First-principles data

GaN, Hg replacing Ga, charge -1, atom: N with 3 Ga at 1.89 to 1.90 Å and 1 Hg at 2.23 Å, 2.2 Å from the defect by DFT (r2SCAN) -> Bader charge of N (ground state) -1.53 e, change in the Bader charge of N (from the perfect crystal) 0.08 e